compound, symmetry, system, method, remark, result, observed
Zr2N2O, "I4/mmm, no. 139", -, revTPSS, doubtful, hole mass (harmonic mean over directions) 0.652 m_e, -
Zn2SnSiO6, "R3, no. 146", biaxially strained by -1.2% in the (0001) plane, PW91, doubtful, hole mass (harmonic mean over directions) 1.955 m_e, -
Al3B5N8, "Pmm2, no. 25", pressurized to 2 GPa, rev-vdW-DF2, doubtful, hole mass (harmonic mean over directions) 1.227 m_e, -
hexagonal diamond (carbon), -, biaxially strained by +0.8% in the (0001) plane, non-SCC DFTB (tight binding), -, "hole mass (harmonic mean over directions) 0.587 m_e; energy relative to the unstrained cell 3.103 meV/atom; mean in-plane stress, positive in tension 10.69 GPa", "unstrained C (diamond, Fd-3m): hole mass 0.75 m_e (298 K)"
Ti3N2O3, "Cmc2_1, no. 36", biaxially strained by +0.8% in the (001) plane, AM05, -, hole mass (harmonic mean over directions) 1.744 m_e, -
Ag2HfWS6, "R3, no. 146", -, rev-vdW-DF2, doubtful: the gap is so narrow that the bands may be inverted, hole mass (harmonic mean over directions) 0.753 m_e, -
ScGaAl2Se6, "R3, no. 146", -, r2SCAN meta-GGA, -, hole mass (harmonic mean over directions) 0.859 m_e, -
In2Sn2O7, Fd-3m, at 6 GPa, DFT (PBEsol), -, hole mass (harmonic mean over directions) 0.878 m_e, -
LiTaF3, "R-3, no. 148", -, DFT (PBE), doubtful: the gap is so narrow that the bands may be inverted, hole mass (harmonic mean over directions) 0.189 m_e, -
Ca2ScVO6, "I4/m, no. 87", "+2% (001) biaxial strain, out-of-plane dimension fixed", DFT-LDA, doubtful, hole mass (harmonic mean over directions) 2.378 m_e, -
InGaO3 II, -, pressurized to 3 GPa, DFT (PBE), -, hole mass (harmonic mean over directions) 1.528 m_e, -
ordered Sn0.75Ge0.25S2, -, "nanosheet, +2% uniaxial strain along the shortest lattice vector", DFT (PBE), doubtful, hole mass (harmonic mean over directions) 0.728 m_e, -